Computed values

Formula, Case, Functional, Remark, E_seg vs. substitutional solute in bulk Ru (E_seg < 0: segregation favored) [eV]
F at the (11-24)[1-100] symmetric tilt grain boundary in hcp Ru, "substituting on the most compressed Ru site, one solute atom per 0.65 nm²", DFT-r2SCAN, this method missed its lab check, -0.68